Simulation summary

| crystal | space group | case | method | remark | total spin-up minus spin-down population of the B atoms [electrons] | total spin-up minus spin-down population of the C atoms [electrons] | total spin-up minus spin-down population of the N atoms [electrons] |
|---|---|---|---|---|---|---|---|
| BN | F-43m, #216 | C_B-C_B complex, charge -1, spin 1/2, about C1 symmetry | PBEsol on HSE06 geometries | this charge is never the stable one | 0.16 | 0.46 | 0.38 |